{"compound": "Pt(c-CCHCHCHCH)(CH3)3* → Pt(CH3)3* + c-CCHCHCHCH* on Pt(111)", "method": "harmonic transition-state theory on RPBE//rev-vdW-DF2", "remark": "the saddle has no imaginary mode on a rigid slab", "common logarithm of the rate constant of the back reaction in s⁻¹ per site, at 300 °C and unit coverages": 9.7}
{"compound": "decomposition of adsorbed Zn(C2H5)Cl to adsorbed ZnCl and adsorbed C2H5 on the Ir(111) surface", "method": "harmonic transition-state theory on r2SCAN+rVV10//rev-vdW-DF2", "remark": "the same calculation in rev-vdW-DF2 missed its lab check on barriers", "common logarithm of the rate constant of the back reaction in s⁻¹ per site, at 300 °C and unit coverages": 4.5, "log10 of the reactive sticking probability at 300 °C": 0.0}
{"compound": "the reaction cyclo[C(CH2CH3)(SiI3)CHCHCHCH]* → (EtCp)* + SiI3* on Co/Si-terminated CoSi2(110)", "method": "harmonic transition-state theory on RPBE//rev-vdW-DF2", "common logarithm of the rate constant of the back reaction in s⁻¹ per site, at 300 °C and unit coverages": -8.9, "log10 of the reactive sticking probability at 300 °C": -19.7}
{"compound": "reaction SiH4* + F* → SiH3* + HF* on Si-terminated IrSi(011) (axes b < a < c) precovered with 5.1 F per nm²", "system": "1.57 nm² cell", "method": "harmonic transition-state theory on RPBE//rev-vdW-DF2", "remark": "the barrier may be too high, as the path starts above the reactants' lowest state; DFT didn't follow the whole path", "common logarithm of the rate constant of the back reaction in s⁻¹ per site, at 300 °C and unit coverages": -7.6}